DFT results

breakup of surface-bound TiNF into an adsorbed TiN fragment and one fluorine adatom on the nitrogen/titanium-terminated (100) face of TiN / rev-vdW-DF2 / r(Ti···F) of the scissile bond in the transition structure 3.40 Å / ν‡ (magnitude of the imaginary frequency, fixed slab) 147 1/cm / net Bader charge of the adsorbate at the transition state -0.84 e / zero-point energy correction to the forward activation energy -0.01 eV
the reaction TiF2* → TiF* + F* on Al-terminated Al3Ti(110) / rev-vdW-DF2 / r(Ti···F) of the scissile bond in the transition structure 3.34 Å / ν‡ (magnitude of the imaginary frequency, fixed slab) 73 1/cm / net Bader charge of the adsorbate at the transition state -0.39 e / zero-point energy correction to the forward activation energy -0.02 eV